{"compound": "RuSi (ruthenium monosilicide)", "space_group": "Pm-3m", "system": "interstitial O diffusion, at the top of the highest barrier on the 3D diffusion pathway, 1 Si and 2 Ru neighboring O", "method": "DFT-r2SCAN", "closest O-Si contact [Å]": 1.69, "closest O-Ru contact [Å]": 1.97, "distance from O to the nearest ideal Si lattice site [Å]": 1.49, "O hop length [Å]": 1.13}